First-principles data

r2SCAN on r2SCAN+rVV10 geometries gives a C atom (in C10H31N5Ta, which has no bond to the surface; bonded to 3 H and N; one of 10 alike) of reacted Ta(NMe2)5 (turned into C10H31N5Ta (with H from the slab, with no bond to the surface)) on Ru(0001), with a full layer of H in fcc hollows (coverage 0.99 per nm²) (remark: other products may be lower) a Bader charge on C in the ground state of 0.32 e and an initial-state ΔBE(C 1s) range across like atoms (max − min) of 0.90 eV. r2SCAN+rVV10 predicts that the etch step (*Si)GeBr3 + HF(g) + H2O(g) → *SiH + GeBr3F(g) + H2O(g) (HF breaking the last Ge-Si back bond, with H2O as the proton's relay) on H-terminated Si(111) (one H per surface Si atom) (in-plane cell area of 1.15 nm²) (remark: its k-points omit Γ, so the gap may be too wide) has an E_HOMO − E_vac of the slab before reaction of -5.66 eV, an energy of the lowest unoccupied state of the initial slab, referenced to vacuum of -4.23 eV and a highest occupied eigenvalue of the reacted slab, referenced to the vacuum level, with no gas-phase products present of -5.05 eV. harmonic transition-state theory on optB88-vdW//rev-vdW-DF2 predicts that the elementary step SiH₂Cl* + * → SiH₂* + Cl* on NiSi₂(111) with Si termination (remark: the same calculation in rev-vdW-DF2 missed its lab check on barriers) has a base-10 logarithm of the forward reaction rate constant in s⁻¹ at 200 °C of 4.6, a base-10 logarithm of the forward reaction rate constant in s⁻¹ at 300 °C of 5.9, a base-10 logarithm of the forward reaction rate constant in s⁻¹ at 400 °C of 6.8 and a 300 °C reverse rate constant per site at unit coverages, log10(k/s⁻¹) of 5.7. HSE06 gives an O dangling bond (backed by one Si) near the interface of SiO2 on Si0.5Ge0.5(001) strained to Si (at a depth of 5.5 Å in amorphous SiO₂ from interface 1) (remark: one site in one model) a net spin magnetic moment in charge state -1 of 0.00 Bohr magnetons, a minimum bond length at the O atom (O–Si bond), charge state -1 of 1.532 Å and an IAO-based partial atomic charge on O at total charge -1 of -1.06 e.